Q: What does TASK on r2SCAN+rVV10 geometries give for 2H-phase MoSe2 (P63/mmc) with 1% As-for-Se substitution (dopant concentration 3.2×10²⁰ cm⁻³) (bulk layered crystal, periodic array of neutral dopants, at the undoped r2SCAN+rVV10 lattice, no spin-orbit coupling) (remark: not checked against measurements)?
A: The band velocity renormalization v/v_undoped at the Fermi surface (corrected for Brillouin-zone folding) is 0.95, the Bloch spectral weight of the unfolded band at the Fermi level EF is 80 %, the As-derived fraction of the band at the Fermi level EF is 3.5 % and the host band weight on the substitution site before doping (at the Fermi surface) is 0.3 %.

Task: estimate the r2SCAN result for Ge-doped InGaZnO4 (R3m, 25% of Zn sites substituted, 3.1×10²¹ cm⁻³) (crystal with Ga and Zn in separate layers, periodic array of neutral dopants, at the undoped r2SCAN lattice, no spin-orbit coupling) (remark: not checked against measurements).
Answer: band velocity renormalization v/v_undoped at the Fermi surface (corrected for Brillouin-zone folding) 1.07, Bloch spectral weight of the unfolded band at the Fermi level EF 77 %, Ge-derived fraction of the band at the Fermi level EF 8.7 % and host band weight on the substitution site before doping (at the Fermi surface) 1.9 %

Task: estimate the r2SCAN result for Ga-substituted Si3Ge (P-4m2, 4.17% of the Si sublattice, dopant concentration 1.5×10²¹ cm⁻³) (ordered alloy, periodic array of neutral dopants, site beside 2 Si and 2 Ge, at the undoped r2SCAN lattice, site symmetry mm2, no spin-orbit coupling) (remark: not checked against measurements; another form is close in energy, and other methods may prefer it).
Answer: band velocity renormalization v/v_undoped at the Fermi surface (corrected for Brillouin-zone folding) 1.01, Bloch spectral weight of the unfolded band at the Fermi level EF 80 %, Ga-derived fraction of the band at the Fermi level EF 8.9 % and host band weight on the substitution site before doping (at the Fermi surface) 2.8 %

Task: estimate the r2SCAN result for Si3Ge (P-4m2) with Bi on 12.5% of the Ge sites (1.5×10²¹ cm⁻³) (ordered alloy, periodic array of neutral dopants, at the undoped r2SCAN lattice, no spin-orbit coupling) (remark: not checked against measurements).
Answer: band velocity renormalization v/v_undoped at the Fermi surface (corrected for Brillouin-zone folding) 1.03, Bloch spectral weight of the unfolded band at the Fermi level EF 91 %, Bi-derived fraction of the band at the Fermi level EF 9.7 % and host band weight on the substitution site before doping (at the Fermi surface) 4.4 %

Task: estimate the LAK on r2SCAN geometries result for In2O3 (Ia-3) with Cl on 2.08% of the O sites (9.5×10²⁰ cm⁻³) (periodic array of neutral dopants, at the undoped r2SCAN lattice, no spin-orbit coupling) (remark: not checked against measurements).
Answer: band velocity renormalization v/v_undoped at the Fermi surface (corrected for Brillouin-zone folding) 0.99, Bloch spectral weight of the unfolded band at the Fermi level EF 98 %, Cl-derived fraction of the band at the Fermi level EF 0.9 % and host band weight on the substitution site before doping (at the Fermi surface) 0.9 %

Task: estimate the HSE06 on r2SCAN geometries result for 3C-SiC:Te (F-43m, [Te] = 1.8×10²¹ cm⁻³, 3.7% of Si sites) (periodic array of neutral dopants, at the undoped r2SCAN lattice, site symmetry -43m, no spin-orbit coupling) (remark: not checked against measurements; another form is close in energy, and other methods may prefer it).
Answer: band velocity renormalization v/v_undoped at the Fermi surface (corrected for Brillouin-zone folding) 0.96, Bloch spectral weight of the unfolded band at the Fermi level EF 92 %, Te-derived fraction of the band at the Fermi level EF 17 % and host band weight on the substitution site before doping (at the Fermi surface) 2.5 %

Task: estimate the TASK on r2SCAN geometries result for β-Ga2O3 (C2/m) with Zr on 4.17% of the Ga sites (1.6×10²¹ cm⁻³) (periodic array of neutral dopants, site beside 6 O, at the undoped r2SCAN lattice, site symmetry m, no spin-orbit coupling) (remark: not checked against measurements).
Answer: band velocity renormalization v/v_undoped at the Fermi surface (corrected for Brillouin-zone folding) 0.98, Bloch spectral weight of the unfolded band at the Fermi level EF 95 %, Zr-derived fraction of the band at the Fermi level EF 1.4 % and host band weight on the substitution site before doping (at the Fermi surface) 2.1 %

Task: estimate the LAK on r2SCAN geometries result for 4H-SiC (P63mc) at a substitutional N doping level of 3.8×10²⁰/cm³ (0.781% of C lattice sites) (periodic array of neutral dopants, site beside 4 Si (hexagonal), at the undoped r2SCAN lattice, site symmetry 3m, no spin-orbit coupling) (remark: not checked against measurements; another form is close in energy, and other methods may prefer it).
Answer: band velocity renormalization v/v_undoped at the Fermi surface (corrected for Brillouin-zone folding) 0.95, Bloch spectral weight of the unfolded band at the Fermi level EF 74 %, N-derived fraction of the band at the Fermi level EF 1.6 % and host band weight on the substitution site before doping (at the Fermi surface) 0.1 %